Relaxed structures from a DFT study of Nb on Si's site at the Si core of the Frank partial of vacancy type in SiC (P63mc)

They can include metastable forms and reference structures, such as a clean host or a free molecule. Learned potentials proposed many of the starting structures, and made any amorphous part.

The defect in the dipole's cell (C360NbSi359, charge -1), relaxed in r2SCAN:
720
Lattice="15.9459 -19.0004 0.0069 16.0182 19.0004 0.1043 0 0 12.3107" pbc="T T T"
C 21.253 -8.997 0.05
Si 19.474 -8.433 0.045
C 14.196 -6.484 0.045
Si 24.799 -8.04 0.065
C 19.48 -6.548 0.063
Si 15.982 -5.927 0.06
Si 21.235 -5.864 0.067
C 16.029 -4.058 0.089
C 21.248 -4.003 0.081
C 10.708 -3.706 0.061
Si 17.794 -3.435 0.09
Si 12.548 -3.334 0.092
Si 22.985 -3.318 0.073
C 17.866 -1.564 0.116
Si 16.129 -0.933 0.133
Si 21.338 -0.904 0.108
C 28.135 -0.359 0.108
Si 19.518 1.547 0.142
C 8.986 2.864 0.115
C 14.288 3.41 0.144
C 19.485 3.421 0.118
Si 10.731 3.746 0.144
Si 21.249 3.977 0.11
Si 16.03 4.055 0.129
C 10.687 5.604 0.109
Si 7.118 5.747 0.064
C 21.276 5.846 0.094
C 16.009 5.929 0.108
Si 12.458 6.374 0.109
Si 17.772 6.567 0.099
C 7.128 7.654 0.063
C 12.468 8.252 0.092
C 17.769 8.461 0.084
Si 10.66 8.681 0.084
Si 15.994 9.074 0.086
C 10.664 10.562 0.068
C 12.688 -1.509 0.168
Si 10.978 -0.869 0.222
C 16.111 0.931 0.154
C 21.233 0.918 0.159
Si 14.382 1.55 0.182
C 11.038 0.919 0.279
Si 9.22 1.024 0.39
Si 6.356 0.23 1.224
C 7.998 -3.318 1.407
Si 4.459 -2.307 1.425
C 4.495 -0.358 1.353
Si 0.801 0.322 1.449
C 16.788 -16.753 1.484
C 18.621 -14.2 1.525
C 13.237 -14.032 1.515
Si 15.034 -13.485 1.523
Si 20.408 -13.518 1.549
C 15.045 -11.566 1.546
C 9.731 -11.086 1.529
Si 13.289 -10.816 1.542
C 7.945 -8.384 1.506
Si 11.515 -8.143 1.541
C 6.166 -5.675 1.48
Si 7.971 -5.224 1.464
C 2.632 -2.904 1.456
C 25.296 0.454 1.544
C 6.349 2.285 1.48
Si 2.667 2.878 1.477
C 20.403 -11.588 1.574
Si 18.61 -10.995 1.563
C 18.599 -9.096 1.579
C 13.268 -8.924 1.556
C 23.925 -8.748 1.602
Si 16.831 -8.454 1.575
Si 22.119 -8.305 1.594
C 16.844 -6.566 1.596
C 22.118 -6.439 1.604
C 11.52 -6.261 1.556
Si 18.61 -5.934 1.604
Si 13.34 -5.829 1.586
Si 23.866 -5.709 1.605
C 18.644 -4.064 1.625
C 13.397 -3.98 1.627
C 23.844 -3.893 1.608
Si 15.182 -3.415 1.633
Si 20.395 -3.401 1.625
Si 9.817 -3.01 1.603
Si 25.49 -2.964 1.605
C 29.127 -2.961 1.604
C 20.481 -1.545 1.646
Si 24.218 -1.083 1.594
C 30.918 -0.311 1.581
Si 27.188 0.522 1.596
C 27.372 2.528 1.595
Si 29.188 3.029 1.601
Si 8.037 3.308 1.628
C 22.094 3.354 1.647
Si 23.877 3.797 1.611
C 8.029 5.218 1.615
C 23.934 5.651 1.614
C 18.64 5.93 1.64
Si 25.751 6.017 1.626
Si 9.777 6.097 1.641
Si 15.126 6.534 1.644
Si 20.418 6.501 1.631
C 9.798 7.98 1.625
Si 7.983 8.375 1.605
C 15.123 8.42 1.628
C 20.418 8.388 1.619
Si 23.993 8.724 1.617
Si 13.33 8.939 1.627
Si 18.657 9.072 1.62
C 13.32 10.838 1.612
C 18.644 10.973 1.607
Si 11.511 11.298 1.607
Si 22.203 11.414 1.604
Si 16.861 11.628 1.607
C 11.498 13.212 1.599
C 16.845 13.551 1.593
Si 13.224 14.074 1.601
Si 18.641 14.17 1.584
Si 14.982 16.746 1.581
C 15.272 -1.553 1.672
Si 13.547 -0.914 1.704
Si 18.726 -0.933 1.656
C 13.559 0.927 1.732
C 18.673 0.928 1.681
Si 22.185 1.488 1.703
Si 16.947 1.561 1.688
C 11.675 3.322 1.694
C 16.889 3.439 1.668
Si 13.407 3.989 1.68
Si 18.64 4.051 1.657
C 13.37 5.84 1.651
C 9.948 -1.178 1.791
Si 11.823 1.507 1.792
C 8.762 -0.069 2.039
C 7.282 -0.561 2.609
Si 7.181 -2.511 2.901
Si 3.57 0.304 2.928
C 14.047 -16.691 3.03
Si 15.876 -16.097 3.03
Si 8.848 -7.848 3.044
C 8.833 -5.948 3.021
Si 5.315 -4.949 3.012
C 5.348 -3.004 2.973
C 1.728 -0.327 2.974
C 3.589 2.237 3.007
Si 5.405 2.908 3.029
C 15.917 -14.171 3.057
Si 17.715 -13.555 3.067
Si 12.383 -13.294 3.059
C 17.719 -11.636 3.095
C 12.387 -11.378 3.076
Si 15.944 -10.967 3.09
Si 21.266 -10.884 3.121
Si 10.638 -10.564 3.069
C 15.937 -9.072 3.108
C 21.253 -8.997 3.128
C 10.603 -8.672 3.075
Si 14.18 -8.362 3.101
Si 19.474 -8.433 3.123
Si 24.8 -8.04 3.143
C 14.196 -6.485 3.123
C 19.481 -6.547 3.141
C 24.802 -6.171 3.143
Si 15.982 -5.927 3.138
Si 21.236 -5.863 3.145
Si 10.661 -5.569 3.094
Si 26.521 -5.262 3.144
C 10.708 -3.706 3.139
Si 22.99 -3.312 3.147
C 26.494 -3.333 3.142
Si 28.165 -2.339 3.133
C 23.151 -1.423 3.142
C 28.089 -0.27 3.122
Si 29.971 0.354 3.118
Si 24.466 1.261 3.06
C 24.706 3.1 3.137
Si 26.54 3.325 3.145
C 5.384 4.871 3.08
Si 7.118 5.747 3.142
C 7.128 7.654 3.141
C 10.664 10.561 3.146
C 21.305 10.845 3.145
C 15.977 10.976 3.149
Si 14.177 11.546 3.149
Si 19.54 11.583 3.143
C 14.154 13.483 3.139
C 19.531 13.504 3.125
Si 15.933 14.182 3.131
C 15.911 16.112 3.118
Si 17.733 16.748 3.099
C 16.029 -4.058 3.167
C 21.251 -4.001 3.159
Si 17.794 -3.435 3.168
Si 12.548 -3.334 3.17
C 17.866 -1.565 3.194
C 12.687 -1.509 3.246
Si 16.129 -0.933 3.21
Si 21.351 -0.903 3.184
C 16.111 0.931 3.231
C 21.25 0.919 3.235
Si 19.528 1.545 3.219
C 8.986 2.864 3.192
C 14.288 3.41 3.222
C 19.487 3.42 3.195
Si 10.731 3.746 3.222
Si 21.251 3.974 3.186
Si 16.03 4.055 3.206
C 26.605 5.255 3.156
C 10.687 5.604 3.187
C 21.276 5.845 3.17
C 16.008 5.929 3.185
Si 23.074 6.325 3.155
Si 12.458 6.374 3.187
Si 17.772 6.567 3.177
C 23.076 8.205 3.155
C 12.468 8.251 3.169
C 17.769 8.461 3.162
Si 10.66 8.681 3.162
Si 21.322 8.952 3.156
Si 15.993 9.074 3.163
Si 10.978 -0.869 3.3
Si 14.382 1.55 3.259
C 11.038 0.919 3.357
Si 9.22 1.024 3.467
Si 6.356 0.23 4.302
C 4.497 -0.358 4.43
Si 7.971 -5.224 4.542
C 7.998 -3.318 4.484
C 2.633 -2.904 4.533
Si 4.46 -2.307 4.502
Si 0.795 0.322 4.524
C 16.786 -16.753 4.562
C 18.62 -14.2 4.602
C 13.237 -14.034 4.594
Si 15.033 -13.486 4.6
Si 20.408 -13.518 4.626
C 15.045 -11.567 4.624
C 9.732 -11.094 4.604
Si 18.609 -10.995 4.64
Si 13.287 -10.819 4.619
C 13.267 -8.926 4.633
C 7.946 -8.385 4.583
Si 11.515 -8.142 4.619
C 11.52 -6.261 4.633
C 6.166 -5.675 4.558
C 25.291 0.461 4.611
Si 27.19 0.53 4.649
C 6.349 2.285 4.558
Si 2.666 2.878 4.555
C 20.403 -11.589 4.651
C 18.599 -9.096 4.656
C 23.925 -8.748 4.68
Si 16.831 -8.454 4.652
Si 22.119 -8.304 4.671
C 16.844 -6.566 4.674
C 22.118 -6.438 4.682
Si 18.611 -5.934 4.681
Si 13.34 -5.828 4.664
Si 23.866 -5.708 4.682
C 18.645 -4.064 4.702
C 13.396 -3.98 4.704
C 23.844 -3.892 4.684
Si 15.182 -3.415 4.71
Si 20.396 -3.4 4.701
Si 9.817 -3.01 4.681
Si 25.491 -2.963 4.683
C 29.117 -2.939 4.671
C 15.272 -1.553 4.749
C 20.485 -1.544 4.721
Si 24.221 -1.08 4.669
Si 18.728 -0.933 4.732
C 30.905 -0.308 4.652
C 27.373 2.525 4.677
Si 29.188 3.027 4.678
Si 8.037 3.308 4.706
C 16.889 3.439 4.745
C 22.092 3.354 4.726
Si 23.878 3.79 4.683
Si 18.64 4.051 4.733
C 8.029 5.218 4.693
C 23.934 5.646 4.688
C 13.37 5.84 4.729
C 18.639 5.93 4.717
Si 25.753 6.003 4.697
Si 9.777 6.097 4.718
Si 15.126 6.534 4.722
Si 20.417 6.5 4.707
C 9.798 7.98 4.703
Si 7.983 8.375 4.682
C 15.123 8.42 4.705
C 20.418 8.388 4.696
Si 23.994 8.722 4.694
Si 13.33 8.938 4.705
Si 18.657 9.072 4.698
C 13.32 10.836 4.689
C 18.644 10.973 4.684
Si 11.511 11.299 4.684
Si 22.203 11.413 4.682
Si 16.861 11.628 4.684
C 11.498 13.214 4.676
C 16.846 13.55 4.67
Si 13.221 14.082 4.673
Si 18.642 14.17 4.661
Si 14.977 16.752 4.655
Si 13.547 -0.914 4.781
C 13.559 0.927 4.81
C 18.675 0.928 4.756
Si 22.181 1.491 4.795
Si 16.948 1.561 4.764
C 11.675 3.322 4.772
Si 13.407 3.989 4.758
C 9.948 -1.178 4.869
Si 11.823 1.507 4.869
C 8.762 -0.069 5.116
C 7.282 -0.561 5.686
Si 7.181 -2.511 5.979
C 1.728 -0.327 6.048
Si 3.57 0.304 6.004
C 14.046 -16.691 6.109
Si 15.875 -16.098 6.108
C 15.917 -14.171 6.135
Si 17.714 -13.555 6.145
Si 12.382 -13.294 6.136
Si 10.637 -10.564 6.144
Si 8.848 -7.848 6.122
C 8.833 -5.948 6.099
Si 5.315 -4.949 6.089
C 5.348 -3.004 6.051
Si 24.453 1.263 6.117
C 3.589 2.237 6.084
Si 5.405 2.908 6.106
C 17.719 -11.636 6.172
C 12.386 -11.378 6.154
Si 15.944 -10.967 6.167
Si 21.266 -10.884 6.198
C 15.937 -9.072 6.185
C 21.253 -8.997 6.205
C 10.602 -8.672 6.151
Si 14.18 -8.362 6.178
Si 19.474 -8.433 6.2
Si 24.799 -8.04 6.221
C 14.196 -6.485 6.2
C 19.481 -6.547 6.218
C 24.802 -6.171 6.22
Si 15.982 -5.927 6.215
Si 21.236 -5.863 6.222
Si 10.661 -5.569 6.171
Si 26.521 -5.262 6.222
C 16.029 -4.058 6.244
C 21.251 -4.001 6.236
C 10.708 -3.706 6.216
Si 17.794 -3.435 6.245
Si 12.548 -3.334 6.247
Si 22.99 -3.312 6.222
C 26.493 -3.334 6.22
Si 28.163 -2.34 6.208
C 23.149 -1.422 6.218
C 28.081 -0.271 6.187
Si 29.969 0.354 6.193
C 24.704 3.1 6.212
Si 26.538 3.325 6.218
C 5.384 4.871 6.158
C 26.604 5.254 6.234
Si 7.118 5.747 6.219
C 21.275 5.846 6.247
Si 23.073 6.325 6.23
C 7.128 7.654 6.219
C 23.076 8.205 6.231
C 12.468 8.251 6.247
C 17.769 8.461 6.239
Si 10.661 8.681 6.24
Si 21.322 8.952 6.232
Si 15.994 9.073 6.241
C 10.664 10.561 6.223
C 21.305 10.845 6.222
C 15.977 10.976 6.226
Si 14.178 11.545 6.223
Si 19.54 11.583 6.22
C 14.154 13.483 6.209
C 19.531 13.504 6.203
Si 15.933 14.181 6.206
C 15.912 16.111 6.191
Si 17.733 16.748 6.175
C 17.866 -1.564 6.269
C 12.688 -1.509 6.323
Si 16.129 -0.933 6.287
Si 21.348 -0.903 6.262
C 16.111 0.931 6.307
C 21.239 0.919 6.316
Si 19.521 1.546 6.296
Si 14.381 1.55 6.336
C 8.986 2.864 6.27
C 14.288 3.41 6.299
C 19.485 3.421 6.273
Si 10.731 3.746 6.3
Si 21.248 3.977 6.262
Si 16.029 4.055 6.283
C 10.687 5.604 6.264
C 16.009 5.929 6.263
Si 12.458 6.373 6.265
Si 17.772 6.567 6.254
Si 10.978 -0.869 6.377
C 11.038 0.919 6.434
Si 9.22 1.024 6.545
Si 6.356 0.23 7.379
C 4.495 -0.358 7.508
C 16.787 -16.754 7.639
C 6.166 -5.675 7.635
Si 7.971 -5.224 7.62
C 7.998 -3.318 7.562
C 2.632 -2.904 7.61
Si 4.459 -2.307 7.58
Si 0.8 0.322 7.598
C 6.349 2.285 7.635
Si 2.667 2.878 7.632
C 18.621 -14.2 7.679
C 13.236 -14.033 7.672
Si 15.033 -13.486 7.678
Si 20.408 -13.518 7.704
C 15.045 -11.567 7.702
C 20.403 -11.588 7.729
C 9.73 -11.087 7.678
Si 18.61 -10.995 7.717
Si 13.288 -10.816 7.696
C 18.599 -9.096 7.733
C 13.268 -8.925 7.71
Si 16.831 -8.454 7.729
C 7.945 -8.384 7.661
Si 22.119 -8.305 7.749
Si 11.515 -8.143 7.696
C 11.52 -6.261 7.711
Si 13.34 -5.829 7.741
C 29.127 -2.962 7.736
Si 24.214 -1.084 7.745
C 30.917 -0.311 7.721
C 25.276 0.461 7.683
Si 27.175 0.526 7.703
C 16.845 13.551 7.747
Si 13.225 14.073 7.745
Si 18.641 14.17 7.738
Si 14.981 16.745 7.729
C 23.925 -8.748 7.758
C 16.844 -6.566 7.751
C 22.118 -6.439 7.76
Si 18.61 -5.934 7.759
Si 23.866 -5.71 7.759
C 18.643 -4.064 7.78
C 13.397 -3.98 7.782
C 23.843 -3.894 7.761
Si 15.182 -3.415 7.788
Si 20.394 -3.401 7.778
Si 9.817 -3.01 7.759
Si 25.489 -2.964 7.76
C 15.272 -1.552 7.826
C 20.479 -1.545 7.796
Si 18.724 -0.933 7.808
C 18.67 0.928 7.833
Si 16.945 1.561 7.841
C 27.369 2.527 7.76
Si 29.187 3.028 7.756
Si 8.037 3.308 7.784
C 11.675 3.322 7.849
C 16.888 3.439 7.823
C 22.088 3.359 7.801
Si 23.873 3.796 7.755
Si 13.408 3.989 7.835
Si 18.639 4.052 7.811
C 8.029 5.218 7.77
C 23.932 5.65 7.764
C 13.37 5.84 7.807
C 18.639 5.93 7.795
Si 25.75 6.016 7.767
Si 9.777 6.097 7.796
Si 15.126 6.534 7.8
Si 20.417 6.501 7.785
C 9.798 7.98 7.781
Si 7.983 8.375 7.76
C 15.123 8.42 7.783
C 20.418 8.388 7.774
Si 23.992 8.724 7.771
Si 13.33 8.939 7.782
Si 18.657 9.072 7.775
C 13.32 10.838 7.766
C 18.644 10.973 7.762
Si 11.511 11.298 7.761
Si 22.203 11.414 7.759
Si 16.861 11.628 7.762
C 11.498 13.212 7.753
C 9.948 -1.178 7.947
Si 13.547 -0.914 7.859
C 13.559 0.927 7.887
Si 11.823 1.507 7.947
Si 22.169 1.494 7.867
C 8.762 -0.069 8.194
C 7.282 -0.561 8.764
C 5.347 -3.004 9.128
Si 7.181 -2.511 9.057
C 1.727 -0.327 9.126
Si 3.57 0.304 9.082
C 14.043 -16.694 9.188
Si 15.877 -16.098 9.185
C 15.918 -14.17 9.212
Si 17.716 -13.555 9.222
Si 12.385 -13.284 9.212
C 17.72 -11.636 9.249
C 12.389 -11.372 9.232
Si 15.946 -10.964 9.244
Si 10.637 -10.563 9.222
C 10.602 -8.672 9.229
Si 8.847 -7.848 9.199
C 8.833 -5.948 9.176
Si 10.661 -5.569 9.249
Si 5.314 -4.949 9.167
C 28.137 -0.362 9.197
Si 24.397 1.28 9.159
C 3.589 2.237 9.162
Si 5.405 2.908 9.184
C 5.384 4.871 9.235
Si 21.266 -10.884 9.276
C 15.937 -9.07 9.262
C 21.253 -8.997 9.283
Si 14.18 -8.361 9.255
Si 19.474 -8.433 9.278
Si 24.799 -8.04 9.299
C 14.196 -6.484 9.278
C 19.48 -6.548 9.296
C 24.801 -6.17 9.298
Si 15.982 -5.927 9.292
Si 21.235 -5.865 9.3
Si 26.521 -5.265 9.299
C 16.029 -4.058 9.322
C 21.248 -4.003 9.313
C 10.708 -3.706 9.294
Si 17.793 -3.435 9.323
Si 12.549 -3.334 9.325
Si 22.984 -3.318 9.297
C 26.495 -3.337 9.296
Si 28.18 -2.376 9.27
C 17.866 -1.564 9.347
C 23.132 -1.432 9.288
Si 21.338 -0.904 9.336
Si 29.992 0.341 9.265
C 8.986 2.864 9.348
C 24.7 3.107 9.286
Si 26.523 3.373 9.28
Si 21.247 3.979 9.339
C 26.602 5.282 9.301
C 10.688 5.604 9.342
Si 7.118 5.747 9.297
C 21.275 5.848 9.325
C 16.009 5.929 9.341
Si 23.075 6.325 9.308
Si 12.458 6.374 9.342
Si 17.772 6.567 9.332
C 7.128 7.654 9.296
C 23.077 8.205 9.31
C 12.468 8.252 9.325
C 17.769 8.461 9.317
Si 10.66 8.681 9.317
Si 21.322 8.952 9.311
Si 15.994 9.074 9.319
C 10.664 10.561 9.301
C 21.305 10.845 9.3
C 15.977 10.977 9.304
Si 14.177 11.546 9.302
Si 19.54 11.583 9.298
C 14.152 13.484 9.289
C 19.53 13.504 9.281
Si 15.932 14.181 9.284
C 15.911 16.11 9.27
Si 17.733 16.747 9.253
C 12.688 -1.509 9.401
Si 16.129 -0.933 9.365
C 16.11 0.931 9.385
C 21.232 0.919 9.389
Si 19.515 1.547 9.373
Si 14.381 1.55 9.414
C 14.288 3.41 9.377
C 19.484 3.421 9.351
Si 10.732 3.746 9.377
Si 16.029 4.055 9.361
Si 10.978 -0.869 9.455
C 11.038 0.919 9.512
Si 9.22 1.024 9.622
Si 6.356 0.23 10.457
C 7.998 -3.317 10.64
C 4.495 -0.358 10.586
C 16.787 -16.754 10.717
C 13.25 -14.011 10.749
C 7.946 -8.384 10.739
C 6.166 -5.675 10.713
Si 7.971 -5.224 10.697
C 2.632 -2.904 10.689
Si 4.459 -2.307 10.658
Si 0.801 0.321 10.679
C 6.349 2.285 10.713
Si 2.667 2.878 10.71
C 18.621 -14.2 10.757
Si 15.042 -13.475 10.756
Si 20.408 -13.518 10.782
C 15.05 -11.559 10.779
C 20.403 -11.588 10.807
C 9.731 -11.088 10.759
Si 18.61 -10.995 10.795
Si 13.29 -10.814 10.774
C 18.599 -9.096 10.811
C 13.268 -8.923 10.788
C 23.925 -8.748 10.835
Si 16.831 -8.454 10.807
Si 22.119 -8.304 10.827
Si 11.515 -8.143 10.774
C 16.843 -6.566 10.829
C 22.118 -6.438 10.837
C 11.52 -6.261 10.788
Si 18.61 -5.935 10.837
Si 13.34 -5.829 10.819
Si 23.867 -5.707 10.837
C 23.843 -3.888 10.84
Si 9.817 -3.01 10.836
Si 25.495 -2.958 10.838
C 29.122 -2.952 10.826
Si 24.159 -1.108 10.828
C 30.914 -0.315 10.806
C 25.13 0.452 10.767
Nb 27.162 0.571 10.8
C 27.364 2.684 10.836
Si 29.204 3.059 10.834
Si 23.876 3.79 10.839
C 8.029 5.218 10.848
C 23.933 5.647 10.845
Si 7.983 8.375 10.838
Si 23.993 8.724 10.849
C 13.32 10.838 10.844
C 18.644 10.973 10.84
Si 11.511 11.298 10.839
Si 22.203 11.414 10.837
Si 16.861 11.628 10.84
C 11.498 13.212 10.832
C 16.845 13.551 10.826
Si 13.223 14.075 10.828
Si 18.641 14.17 10.817
Si 14.981 16.744 10.81
C 18.643 -4.064 10.858
C 13.397 -3.98 10.859
Si 15.182 -3.415 10.866
Si 20.394 -3.402 10.857
C 15.273 -1.552 10.904
C 20.48 -1.546 10.876
Si 13.547 -0.914 10.937
Si 18.724 -0.933 10.888
C 18.67 0.928 10.912
Si 22.15 1.501 10.94
Si 16.945 1.561 10.92
Si 8.037 3.308 10.861
C 11.675 3.322 10.927
C 16.889 3.439 10.901
C 22.088 3.36 10.879
Si 13.408 3.989 10.913
Si 18.64 4.052 10.89
C 13.37 5.841 10.885
C 18.64 5.93 10.873
Si 25.749 6.015 10.852
Si 9.777 6.097 10.874
Si 15.126 6.534 10.877
Si 20.418 6.501 10.864
C 9.798 7.98 10.858
C 15.124 8.42 10.861
C 20.418 8.388 10.852
Si 13.33 8.939 10.86
Si 18.657 9.072 10.853
C 9.948 -1.178 11.024
C 13.56 0.927 10.965
Si 11.823 1.507 11.025
C 8.762 -0.069 11.272
C 7.282 -0.561 11.842
Si 7.181 -2.511 12.134
Si 5.314 -4.949 12.245
C 5.347 -3.004 12.206
C 1.727 -0.327 12.206
Si 3.57 0.304 12.16
C 3.589 2.237 12.239
C 14.044 -16.693 12.262
Si 15.878 -16.097 12.263
C 15.918 -14.17 12.29
Si 17.716 -13.555 12.301
Si 12.386 -13.283 12.294
C 17.72 -11.635 12.328
C 12.389 -11.371 12.309
Si 15.946 -10.964 12.324
Si 10.637 -10.563 12.301
C 15.937 -9.07 12.341
C 10.602 -8.671 12.307
Si 14.18 -8.361 12.334
Si 8.847 -7.848 12.277
C 8.833 -5.948 12.254
Si 10.661 -5.569 12.327
Si 5.405 2.908 12.261
C 5.384 4.871 12.313
C 15.911 16.111 12.35
Si 17.733 16.747 12.332
Si 21.266 -10.884 12.354
C 24.801 -6.17 12.376
Si 26.521 -5.265 12.377
C 26.496 -3.337 12.376
Si 28.18 -2.372 12.381
C 23.133 -1.431 12.385
Si 29.993 0.342 12.355
Si 24.411 1.276 12.354
C 24.704 3.108 12.374
Si 26.527 3.375 12.395
C 26.603 5.283 12.4
Si 23.075 6.325 12.388
C 23.077 8.205 12.388
Si 21.322 8.952 12.389
C 21.305 10.845 12.378
C 15.977 10.977 12.382
Si 14.177 11.546 12.381
Si 19.54 11.583 12.376
C 14.152 13.484 12.37
C 19.53 13.504 12.359
Si 15.932 14.181 12.364
